DFT results

hybrid DFT (HSE06) gives the KNa2Se4V (1 0 0) surface [I-42m] (7.5-Å-thick slab) a computed smallest direct gap of 2.189 eV.
hybrid DFT (HSE06) predicts that the Al2O3 (1 0 0) surface [Cmc21] (19.4-Å-thick slab) has a computed smallest direct gap of 3.468 eV. Experimentally, bulk Al2O3 (α, R-3c) has a band gap of 8.8 eV (300 K).
hybrid DFT (HSE06) predicts that the AuNa2Rb3Sb2 (11-20) surface [R-3m] (11.5-Å-thick slab) has a computed smallest direct gap of 1.004 eV.
HISS+SOC gives the ordered Hg0.4Zn0.6S (1 0 0) surface [Imm2] (7.8-Å-thick slab) a computed smallest direct gap of 2.964 eV.